Simulation summary

[HSE06 ΔSCF on r2SCAN geometries] InGaZnO4 in the amorphous phase, O atom (neighbours In at 2.11 Å (which has 5 O), In at 2.12 Å (5 O), In at 2.13 Å (5 O); 2.81 Å from the defect) at an O vacancy (charge 0; the missing O was bonded to 1 In, 1 Ga and 1 Zn; nearest metals Ga at 1.7 Å, Zn at 1.8 Å, In at 2.4 Å, Zn at 3.2 Å and In at 3.4 Å) (remark: not checked against measurements; a learned potential made the glass): ΔBE(O 1s) relative to the O mean in the defect-free film = -0.15 eV
[PBEsol ΔSCF on HSE06 geometries] Si4O5N2 layer on the (001) surface of silicon, O atom (bonded to 2 Si at 1.59 to 1.63 Å with an angle of 154°; 2.6 Å from the defect's centre; 0.4 Å into the amorphous Si4O5N2 from the interface) at interstitial H (charge +1; 1.0 Å into the Si from the interface) in a stack (remark: atoms' shifts narrowly missed their lab check; one small model of the interface): O 1s core-level shift relative to the same atom in the defect-free structure = 0.80 eV, contribution of initial-state effects to the oxygen 1s XPS shift compared with the same atom without the defect = 0.76 eV, final-state (screening) contribution to the O 1s binding energy shift relative to the same atom in the defect-free structure = 0.04 eV
[PBEsol ΔSCF on HSE06 geometries] SiO2 layer on the (001) surface of silicon, O atom (bonded to 2 Si at 1.64 to 1.66 Å with an angle of 134°; 2.7 Å from the defect's centre; 3.1 Å into the amorphous SiO2 from the interface) at an O vacancy (charge 0; 5.3 Å into the amorphous SiO2 from the interface) in a stack (remark: atoms' shifts narrowly missed their lab check; one small model of the interface): O 1s core-level shift with respect to the mean binding energy in the interior of a-SiO2 without the defect = -0.49 eV, O 1s binding energy shift due to initial-state effects, relative to the line averaged over the interior of the amorphous SiO2 before the defect is introduced = -0.06 eV, ΔBE(O 1s), final-state component, w.r.t. avg. BE inside defect-free a-SiO2 = -0.43 eV
[r2SCAN ΔSCF on HSE06 geometries] amorphous La2O3 on amorphous SiO2, O atom (bonded to 2 Si at 1.63 to 1.68 Å and 1 La at 2.80 Å; 1.4 Å into the amorphous SiO2 from the interface) in a stack (remark: atoms' shifts narrowly missed their lab check; one small model of the interface; includes this model's interface dipole): O 1s chemical shift from the average binding energy in the bulk-like region of the amorphous La2O3 = 3.06 eV
[PBEsol ΔSCF on r2SCAN+rVV10 geometries] α-cristobalite SiO2(101) surface with 4.9 single silanol groups per nm², O atom (in C6H18HfN3OZn; bonded to Hf and Zn; accepting an H bond from O) of the adsorbed product of the step Zn-O-H* + Hf(NMe2)4 → Zn-O-Hf(NMe2)3* + HNMe2 (earlier: ZnMe2 binds at O-H and loses Me as CH4, then H2O replaces the grafted group's Me with OH, releasing CH4), θ = 0.61 nm⁻² (remark: not checked against measurements; the product may have lower forms): ΔE_B(O 1s) relative to O bound to 2 H in H2O(g) = -4.23 eV
[r2SCAN ΔSCF] amorphous In-Ga-Zn oxide (In:Ga:Zn = 2:2:1), O atom (of a hydroxyl; neighbours Zn at 2.01 Å (which has 4 O), In at 2.25 Å (5 O), In at 2.27 Å (6 O); H at 0.989 Å; 0.99 Å from the defect) at interstitial H (charge -1; as a hydroxyl; nearest metals Zn at 2.6 Å, In at 2.7 Å, In at 2.8 Å, In at 3.0 Å and Ga at 3.2 Å) (remark: a learned potential made the glass; metals trap two of the electrons, and in HSE06 such forms are almost never as stable as charge +1; includes a lasting rearrangement of the glass; without the cell's charged background, about 0.2 eV higher per unit of positive charge): ΔBE(O 1s) relative to the O mean in the defect-free film = 0.88 eV
[LAK ΔSCF on r2SCAN geometries] amorphous In-Ga oxide (In:Ga = 1:1), O atom (neighbours Ga at 1.89 Å (which has 5 O), In at 2.02 Å (6 O), In at 2.19 Å (5 O)), defect-free, quenched sample 1 (remark: not checked against measurements; a learned potential made the glass): ΔBE(O 1s) relative to the O mean in the defect-free film = -0.58 eV
[r2SCAN ΔSCF on HSE06 geometries] Al2O3 on As-terminated GaAs(001), O atom (bonded to 3 Al at 1.79 to 1.92 Å; 3.9 Å into the amorphous Al2O3 from the interface) in a stack (remark: atoms' shifts narrowly missed their lab check; one small model of the interface): O 1s chemical shift from the average binding energy in the bulk-like region of the amorphous Al2O3 = -0.58 eV
[r2SCAN ΔSCF on r2SCAN+rVV10 geometries] bare W(110), O atom (bonded to 3 W of the surface) of the adsorbed product of the step MoO2Cl2 → MoOCl2* + O*, coverage 0.88 per nm² (remark: not checked against measurements; the product may have lower forms): ΔE_B(O 1s) relative to Mo-bonded O in MoO2Cl2 gas with the surface's pre-adsorption work function added = -2.99 eV, O 1s CLS in the initial-state approximation, relative to O bonded to Mo in gas-phase MoO2Cl2, after addition of the adsorbate-free slab's work function = -0.16 eV, final-state contribution to the O 1s core-level shift relative to O bonded to Mo in gas-phase MoO2Cl2, with the work function of the adsorbate-free surface added = -2.83 eV
[HSE06 ΔSCF on r2SCAN geometries] amorphous multicomponent oxide with In, Ga and Zn cations in a mole ratio of 1:3:2, O atom (of a hydroxyl; neighbours Ga at 1.83 Å (which has 4 O), Zn at 2.19 Å (3 O); H at 0.979 Å; 0.98 Å from the defect) at interstitial H (charge -1; as a hydroxyl; nearest metals Ga at 2.3 Å, Zn at 2.5 Å, Ga at 2.8 Å, Zn at 2.8 Å and Ga at 2.9 Å) (remark: a learned potential made the glass; metals trap two of the electrons, and in HSE06 such forms are almost never as stable as charge +1; without the cell's charged background, about 0.2 eV higher per unit of positive charge): ΔBE(O 1s) relative to the O mean in the defect-free film = 1.26 eV
[PBEsol ΔSCF on r2SCAN geometries] hexagonal La2O3 [No. 164], point defect Sb_La, charge 0, atom: O with 5 La at 2.43 to 2.83 Å, 3.1 Å from the defect (remark: such values missed their lab check): O 1s binding energy shift with respect to the corresponding site in the pristine bulk = -0.20 eV, ΔE_B(O 1s) relative to the perfect-crystal O site average = -0.46 eV
[r2SCAN ΔSCF on r2SCAN+rVV10 geometries] bare C54-TiSi2(001), O atom (bonded to 2 H, and to Ti of the surface) of intact adsorbed H2O, coverage 0.64 per nm² (remark: not checked against measurements; the thin slab distorts; the surface is metastable, as it has a lower form): ΔE_B(O 1s) relative to O bound to 2 H in H2O(g), with the adsorbate-free work function φ added to the Fermi-referenced E_B = -1.79 eV, O 1s binding-energy shift excluding final-state relaxation, with the pre-adsorption surface work function added (reference: O bonded to 2 H in gas-phase H2O) = 2.02 eV, core-hole screening part of ΔE_B(O 1s) relative to O coordinated by 2 H in H2O(g), with the adsorbate-free work function Φ added = -3.81 eV
[LAK ΔSCF on r2SCAN geometries] amorphous multicomponent oxide with In, Ga and Zn cations in a mole ratio of 5:1:6, O atom (of those within 4 Å) whose 1s level changes most at interstitial H (charge -1) (remark: not checked against measurements; a learned potential made the glass; without the cell's charged background, about 0.2 eV higher per unit of positive charge; some sites include a lasting rearrangement of the glass; most sites probably have a lower form): average O 1s chemical shift from the mean oxygen binding energy in the defect-free film (16 sites) = -0.13 eV, lowest O 1s core-level shift among 16 sites, relative to the mean O 1s binding energy of the defect-free film = -0.79 eV, O 1s BE shift vs. the defect-free film's O mean (highest of 16 sites) = 0.67 eV, relative O 1s binding energy (O mean in the defect-free film set to zero), mean across the 3 sites with 2 In + 2 Zn coordination = -0.30 eV, relative O 1s binding energy (O mean in the defect-free film set to zero), mean across the 3 sites with 1 In + 3 Zn coordination = -0.22 eV
[LAK ΔSCF on r2SCAN geometries] In2O3 in the amorphous phase, hydroxyl's O at an O vacancy holding two H (charge +2) (remark: a learned potential made the glass; without the cell's charged background, about 0.2 eV higher per unit of positive charge): average O 1s chemical shift from the mean oxygen binding energy in the defect-free film (4 sites) = 2.29 eV, lowest O 1s core-level shift among 4 sites, relative to the mean O 1s binding energy of the defect-free film = 1.93 eV, O 1s BE shift vs. the defect-free film's O mean (highest of 4 sites) = 2.79 eV
[LAK ΔSCF on r2SCAN geometries] amorphous multicomponent oxide with In, Ga and Zn cations in a mole ratio of 1:1:4, O atom (neighbours Zn at 1.90 Å (which has 4 O), Zn at 1.90 Å (4 O), In at 2.10 Å (5 O)), quenched structure 1, no defects (remark: not checked against measurements; a learned potential made the glass): ΔBE(O 1s) relative to the O mean in the defect-free film = -0.66 eV
[r2SCAN ΔSCF on r2SCAN+rVV10 geometries] Si0.5Ge0.5(100)-(2×1):H with one H per dimer atom, O atom (in C7H7O; bonded to C, and to Si of the surface) of reacted benzaldehyde (turned into C7H7O (with H from the slab, on Si)), θ = 0.82 nm⁻² (remark: not checked against measurements; one random arrangement of the alloy; other products may be lower): core-level O 1s binding-energy shift (relative to O bonded to C in gaseous benzaldehyde) = -0.99 eV, initial-state part of the O 1s shift (relative to O bonded to C in gaseous benzaldehyde) = 0.65 eV, final-state (screening) part of the O 1s shift (relative to O bonded to C in gaseous benzaldehyde) = -1.64 eV